Calculated properties

transition-state theory on optB88-vdW//r2SCAN+rVV10 run on amorphous HfO2 with 6.7 OH per nm², reaction O-H* + Hf(NMe2)4 → O-Hf(NMe2)3* + HNMe2 (Hf(NMe2)4 = tetrakis(dimethylamido)hafnium) at a full inhibitor layer of butanoic acid (bound by nPrCOOH + OH* → C4H7O2* + H2O; 5.0 per nm²), 1.19 nm² cell, gas at 10 Pa (remark: not checked against measurements; from a constrained structure, not a true saddle; one patch of a glass that a learned potential made; with estimated vibrations) finished: common logarithm of the forward reaction rate coefficient (per second, from the adsorbed state) at 250 °C = -50.1
optB88-vdW//r2SCAN+rVV10 run on TiN (100), bare, reaction [C2H5S]* + MoCl5 → Cl* + [C2H5S]MoCl4* at a full inhibitor layer of diethyl disulfide (bound by Et2S2 → 2 C2H5S*; 2.8 per nm²), slab cell with a surface area of 1.78 nm² (remark: not checked against measurements) finished: ΔEr for forming the adsorbed products from the non-interacting reactants = -1.08 eV